{"compound": "OH-terminated amorphous InGaZnO4 (6.9 OH nm⁻²)", "system": "surface O atom (bonded to Ga and In, and to Ti of the adsorbate; 0.4 Å below the adsorbate-free surface's top heavy atom) beside the adsorbed product of the step O-Ti(NMe2)3* + H2O → O-Ti(NMe2)2(OH)* + HNMe2 (earlier: Ti(NMe2)4 binds at O-H and loses NMe2 as HNMe2), θ = 0.86 nm⁻²", "method": "r²SCAN+rVV10", "remark": "one small patch, and a learned potential made the glass; the surface is metastable, as it has a lower form; the product may have lower forms", "bond distance R(O–Ga) [angstrom]": 1.92, "bond distance R(O–In) [angstrom]": 2.06, "bond length between surface O and adsorbate Ti [angstrom]": 1.99}